Calculated properties

Within DD-PBE0, interstitial H in non-crystalline In-Zn oxide of metal ratio In:Zn = 2:1 (average over sites) (remark: a learned potential made the glass; not checked against measurements) is found to have a lowest single-hop barrier for proton transfer to another O, charge +1 of 0.75 eV.